Simulation summary

Crystal & Symmetry & Theory & Result \\
\hline
tetragonal LaNiRhSbAs & P4/nmm, #129 & r2SCAN & Fermi-level DOS including spin-orbit effects 0.33 per eV per atom \\
tetragonal Y$_8$BiSb$_5$ & I$\bar{4}$, #82 & r²SCAN+rVV10 & Fermi-level DOS including spin-orbit effects 0.57 per eV per atom \\
hexagonal Mg$_7$Sn & P$\bar{6}$m2, #187 & r2SCAN & Fermi-level DOS including spin-orbit effects 0.43 per eV per atom \\
tetragonal ordered SrAu$_2$Sn$_{1.5}$Ge$_{0.5}$ & P$\bar{4}$m2, #115 & r2SCAN & Fermi-level DOS including spin-orbit effects 0.37 per eV per atom \\
Ca2Ag3Au4 & Fmmm & r2SCAN & Fermi-level DOS including spin-orbit effects 0.30 per eV per atom \\
monoclinic AgAu$_3$In & P2$_1$/m, #11 & r2SCAN & Fermi-level DOS including spin-orbit effects 0.29 per eV per atom \\
tetragonal Fe$_2$CoIr$_5$ & I4/mmm, #139 & r2SCAN & Fermi-level DOS including spin-orbit effects 0.88 per eV per atom; cohesive energy including spin-orbit coupling 5.80 eV atom⁻¹ \\
orthorhombic ScHfZrAl & Pmmm, #47 & r2SCAN & Fermi-level DOS including spin-orbit effects 0.89 per eV per atom; cohesive energy including spin-orbit coupling 5.04 eV atom⁻¹ \\
monoclinic NpSbTe$_4$ & C2/m, #12 & r²SCAN+rVV10 & Fermi-level DOS including spin-orbit effects 0.49 per eV per atom \\
hexagonal MnIrGe & P$\bar{6}$2m, #189 & r2SCAN & Fermi-level DOS including spin-orbit effects 0.38 per eV per atom \\
Mg4 Pt1 Ru1 Si2 & P$\bar{6}$m2 & r2SCAN & Fermi-level DOS including spin-orbit effects 0.18 per eV per atom; cohesive energy including spin-orbit coupling 3.96 eV atom⁻¹ \\
monoclinic Y$_4$PtTeSe$_2$ & P2/m, #10 & r²SCAN+rVV10 & Fermi-level DOS including spin-orbit effects 0.59 per eV per atom \\
cubic Zr$_3$Au$_2$Al & Fd$\bar{3}$m, #227 & r2SCAN & Fermi-level DOS including spin-orbit effects 0.74 per eV per atom \\
orthorhombic AgAu$_5$Zn$_6$ & Cmmm, #65 & r2SCAN & Fermi-level DOS including spin-orbit effects 0.23 per eV per atom \\
HfTi2Ni2Pd2As4 & Pm & r2SCAN & Fermi-level DOS including spin-orbit effects 0.15 per eV per atom \\
orthorhombic Sr$_3$In$_3$Sn$_8$ & Immm, #71 & r2SCAN & Fermi-level DOS including spin-orbit effects 0.47 per eV per atom \\
tetragonal YZrRhIr & P4mm, #99 & r2SCAN & Fermi-level DOS including spin-orbit effects 0.73 per eV per atom; cohesive energy including spin-orbit coupling 6.20 eV atom⁻¹ \\
monoclinic Mg$_2$Au$_4$Sn & C2/m, #12 & r2SCAN & Fermi-level DOS including spin-orbit effects 0.27 per eV per atom \\
tetragonal La$_2$Ni$_3$AlSn$_4$ & P$\bar{4}$m2, #115 & r2SCAN & Fermi-level DOS including spin-orbit effects 0.43 per eV per atom \\
monoclinic Sr$_2$Au$_5$Sn$_2$ & C2/m, #12 & r2SCAN & Fermi-level DOS including spin-orbit effects 0.37 per eV per atom \\
tetragonal Sc$_5$IrAu$_4$ & P4/mmm, #123 & r2SCAN & Fermi-level DOS including spin-orbit effects 0.63 per eV per atom \\
orthorhombic Au$_2$Zn$_3$ & Cmcm, #63 & r2SCAN & Fermi-level DOS including spin-orbit effects 0.23 per eV per atom \\
ErAu3 & Pmmn & r2SCAN & Fermi-level DOS including spin-orbit effects 0.33 per eV per atom \\
monoclinic Hf$_5$NbC$_5$ & C2/m, #12 & r2SCAN & Fermi-level DOS including spin-orbit effects 0.26 per eV per atom; cohesive energy including spin-orbit coupling 7.70 eV atom⁻¹ \\
hexagonal Zr$_4$C$_2$SbTe & P$\bar{6}$m2, #187 & r2SCAN & Fermi-level DOS including spin-orbit effects 0.38 per eV per atom \\
cubic Pd$_2$AgBi & Fm$\bar{3}$m, #225 & r2SCAN & Fermi-level DOS including spin-orbit effects 0.36 per eV per atom \\
hexagonal ScIrGa & P$\bar{6}$2m, #189 & r2SCAN & Fermi-level DOS including spin-orbit effects 0.60 per eV per atom \\
Ca2Pt4ZnGe3 & P-4m2 & r2SCAN & Fermi-level DOS including spin-orbit effects 0.51 per eV per atom \\
cubic Rh$_2$PdSn & Fm$\bar{3}$m, #225 & r2SCAN & Fermi-level DOS including spin-orbit effects 1.22 per eV per atom \\
Bi3Se4 & R-3m & r²SCAN+rVV10 & Fermi-level DOS including spin-orbit effects 0.36 per eV per atom \\
tetragonal BaFeIrAs$_2$ & I$\bar{4}$m2, #119 & r2SCAN & Fermi-level DOS including spin-orbit effects 0.60 per eV per atom \\
monoclinic CaBi$_2$RuO$_8$ & P2/m, #10 & r2SCAN & Fermi-level DOS including spin-orbit effects 0.02 per eV per atom \\